Compound & Symmetry & System & Theory & Remark & Result & experiment \\
\hline
CoPd & P3m1 & - & PBEsol & - & lattice parameter along the a axis 2.639 Å; length of lattice vector c 25.30 Å & - \\
Sc$_2$Rh$_4$Pt$_2$B & No. 139 & - & r²SCAN & - & lattice parameter along the a axis 5.690 Å; length of lattice vector c 7.975 Å & - \\
CdIn2O4 & I41/amd & Ag substituting for Cd, 1 in 4 & r²SCAN & - & lattice parameter along the a axis 6.513 Å; length of lattice vector c 9.199 Å; mean dopant-site bond length (CN = 4) 2.223 Å; change in cell volume per atom 0.197 % & - \\
Mo6PtNi & P4/mmm & Nb substituting for Mo (next to 8 Mo and 4 Ni), 1 in 24 & r²SCAN & - & lattice parameter along the a axis 3.916 Å; length of lattice vector c 7.782 Å; mean dopant-site bond length (CN = 12) 2.773 Å; change in cell volume per atom 0.544 % & - \\
GdSI & Pmmn & - & rVV10 & - & lattice parameter along the a axis 4.269 Å; b lattice parameter 5.424 Å; length of lattice vector c 9.039 Å; mass per unit volume 5.018 g/cm^3; mean nearest-neighbour (NN) spacing 2.868 Å; average interlayer distance d 9.039 Å & GdSI (hexagonal, P-6): density = 4.98 g/cm³ (X-ray density) \\
calcium metagermanate wollastonite & - & Si substitutional on Ge (site 2 of 3), 1-in-6 replacement & HSE06 & - & lattice parameter along the a axis 7.284 Å; b lattice parameter 7.522 Å; length of lattice vector c 8.130 Å; mean dopant-site bond length (CN = 4) 1.632 Å; change in cell volume per atom -1.422 % & - \\
spinel zinc gallium oxide & - & Bi substitutional on Zn, 1-in-4 replacement & r²SCAN & - & lattice parameter along the a axis 8.511 Å; mean dopant-site bond length (CN = 4) 2.201 Å; change in cell volume per atom 6.743 % & - \\
PdCoGe & No. 189 & Mn substitutional on Co, 1-in-9 replacement & r²SCAN & not the ground state; doubtful: the cells may differ in a second way, such as a distortion that only some of them made, so their differences needn't come from the stated change & lattice parameter along the a axis 6.847 Å; length of lattice vector c 3.024 Å; mean dopant-site bond length (CN = 13) 2.791 Å; change in cell volume per atom 0.898 % & - \\
Hf$_3$SnO$_8$ & No. 3 & Bi substitutional on Hf (site 1 of 3), 1-in-6 replacement & r²SCAN & - & lattice parameter along the a axis 4.937 Å; b lattice parameter 5.751 Å; length of lattice vector c 5.250 Å; mean dopant-site bond length (CN = 6) 2.222 Å; change in cell volume per atom 2.172 % & - \\
InGaSe$_3$ & No. 12 & - & r²SCAN+D3(BJ) & - & lattice parameter along the a axis 13.24 Å; b lattice parameter 3.847 Å; length of lattice vector c 10.44 Å; mass per unit volume 5.284 g/cm^3; mean nearest-neighbour (NN) spacing 2.468 Å; cell angle beta (conventional cell) 95.06 degrees & - \\
La$_2$PtPdP$_2$ & No. 187 & - & r²SCAN & - & lattice parameter along the a axis 4.248 Å; length of lattice vector c 8.128 Å & - \\
Ir$_2$ZnAl & No. 123 & - & r²SCAN & - & lattice parameter along the a axis 2.991 Å; length of lattice vector c 6.010 Å & - \\
RhTaO4 & P2/c & Pt substituting for Rh, 1 in 4 & r²SCAN & - & lattice parameter along the a axis 4.558 Å; b lattice parameter 5.709 Å; length of lattice vector c 5.140 Å; mean dopant-site bond length (CN = 6) 2.063 Å; change in cell volume per atom 1.055 % & - \\
Ir$_5$InAl$_4$ & No. 123 & Cd substitutional on In, 1-in-4 replacement & r²SCAN & - & lattice parameter along the a axis 2.987 Å; length of lattice vector c 15.79 Å; mean dopant-site bond length (CN = 12) 2.913 Å; change in cell volume per atom -0.116 % & - \\
Cd$_2$HgS$_3$ & No. 1 & Bi substitutional on Cd (site 2 of 3), 1-in-12 replacement & r²SCAN & - & lattice parameter along the a axis 5.944 Å; b lattice parameter 7.270 Å; length of lattice vector c 8.413 Å; mean dopant-site bond length (CN = 4) 2.716 Å; change in cell volume per atom 2.505 % & - \\
TaMoN & Cm & C substituting for N, 1 in 12 & PBEsol & - & lattice parameter along the a axis 5.118 Å; b lattice parameter 2.949 Å; length of lattice vector c 5.256 Å; mean dopant-site bond length (CN = 6) 2.132 Å; change in cell volume per atom 0.364 % & - \\
VRuCoSi3 & R3m & - & r²SCAN & - & lattice parameter along the a axis 3.825 Å; length of lattice vector c 19.84 Å & - \\
BaRhPt$_2$Ga$_4$ & No. 166 & - & r²SCAN & - & lattice parameter along the a axis 4.266 Å; length of lattice vector c 29.21 Å & - \\
BaCa2P2 & P-3m1 & - & r²SCAN & - & lattice parameter along the a axis 4.767 Å; length of lattice vector c 7.854 Å & - \\
Zr$_8$C$_4$N$_3$O & No. 166 & - & r²SCAN & - & lattice parameter along the a axis 6.572 Å; length of lattice vector c 16.16 Å & - \\
5H-CaAlSi & P-6m2 & Ge substituting for Si (site 3 of 3), 1 in 20 & r²SCAN & - & lattice parameter along the a axis 4.191 Å; length of lattice vector c 21.94 Å; mean dopant-site bond length (CN = 3) 2.467 Å; change in cell volume per atom 0.100 % & - \\
RbBrCl$_2$ & No. 194 & Te substitutional on Br, 1-in-8 replacement & r²SCAN & - & lattice parameter along the a axis 5.327 Å; length of lattice vector c 14.69 Å; mean dopant-site bond length (CN = 2) 2.579 Å; change in cell volume per atom 0.244 % & - \\
Cr23C6-type Co$_{20}$Al$_3$B$_6$ & - & Se substitutional on B, 1-in-6 replacement & r²SCAN & - & lattice parameter along the a axis 10.56 Å; mean dopant-site bond length (CN = 8) 2.230 Å; change in cell volume per atom 4.770 % & - \\
PtPdNi$_2$ & No. 99 & Fe substitutional on Ni (next to 8 Ni and 4 Pt), 1-in-16 replacement & r²SCAN & - & lattice parameter along the a axis 2.696 Å; length of lattice vector c 7.154 Å; mean dopant-site bond length (CN = 12) 2.581 Å; change in cell volume per atom 0.375 % & - \\
Ca2RuSi2 & C2/m & Ge substituting for Si (3-fold site), 1 in 12 & r²SCAN & - & lattice parameter along the a axis 10.88 Å; b lattice parameter 4.309 Å; length of lattice vector c 10.32 Å; mean dopant-site bond length (CN = 3) 2.470 Å; change in cell volume per atom 0.456 % & - \\
Ta3Nb2Mo2P7 & P3m1 & - & r²SCAN & - & lattice parameter along the a axis 3.298 Å; length of lattice vector c 22.95 Å & - \\
Sr$_2$CaInN & No. 123 & Zr substitutional on Sr, 1-in-16 replacement & r²SCAN & - & lattice parameter along the a axis 5.296 Å; length of lattice vector c 4.837 Å; mean dopant-site bond length (CN = 2) 2.128 Å; change in cell volume per atom -2.004 % & - \\
ZrPd2Sb & P63/mmc & Ga substituting for Sb, 1 in 8 & r²SCAN & - & lattice parameter along the a axis 4.432 Å; length of lattice vector c 8.696 Å; mean dopant-site bond length (CN = 6) 2.568 Å; change in cell volume per atom -1.057 % & - \\
Nb$_2$V$_3$Rh & No. 194 & Mo substitutional on vanadium, 16.7% Mo-doped & r²SCAN & - & lattice parameter along the a axis 5.021 Å; length of lattice vector c 8.427 Å; mean dopant-site bond length (CN = 6) 2.558 Å; change in cell volume per atom 1.500 % & - \\
Ga$_4$P$_3$As & No. 9 & - & r²SCAN & - & lattice parameter along the a axis 7.758 Å; b lattice parameter 13.44 Å; length of lattice vector c 7.480 Å & - \\
Ti$_6$PtNiSi$_8$ & No. 6 & - & PBEsol & - & lattice parameter along the a axis 4.919 Å; b lattice parameter 3.728 Å; length of lattice vector c 12.43 Å & - \\
Cu$_3$V$_2$O$_8$ (copper(II) orthovanadate) & No. 14 & Se substitutional on O (site 2 of 4), 1-in-16 replacement & r²SCAN & not the ground state & lattice parameter along the a axis 6.272 Å; b lattice parameter 8.011 Å; length of lattice vector c 6.947 Å; mean dopant-site bond length (CN = 3) 2.348 Å; change in cell volume per atom 10.93 % & - \\